Computed values

compound  system  method  remark  Hf 4f7/2 binding energy (referenced to the vacuum level of the adsorbate-free surface, calibrated to one measured line) [eV]
amine-functionalized monoclinic HfO2(001) bearing 3.8 bridging NH2 and 3.8 bridging OH groups per square nanometer  surface Hf atom (bonded to 5 O and N, and to O of the adsorbate; 1.2 Å below the adsorbate-free surface's top heavy atom) beside intact adsorbed MeOH, coverage 0.95 per nm²  HSE06 ΔSCF on r²SCAN+rVV10 geometries  its lab check passed, but had no case like this; the surface is metastable, as it has a lower form; its calibration, in a metal, may not carry over; less sure for a transition metal in a compound  20.63